[r²SCAN] Ge, C(Ge)-As(Ge) associate, at the measured lattice, charge -1, atom: Ge with 1 C at 1.95 Å and 3 Ge at 2.44 to 2.51 Å, 1.9 Å from the defect: QTAIM atomic charge of Ge in the ground state = 0.45 e, Bader charge difference Δq of Ge (defective minus pristine crystal) = 0.45 e